RPBE run on interstitial C at a high-Σ asymmetric grain boundary in bcc Mo (Σ75, (3 -4 0)/(2 -11 10), 52.2°), site 3 of 140, sorted from most to least stable with an ML potential, 0.67 solute atoms nm⁻² (remark: not checked against measurements) finished: binding energy relative to the solute's most stable bulk Mo site, negative when bound = -2.01 eV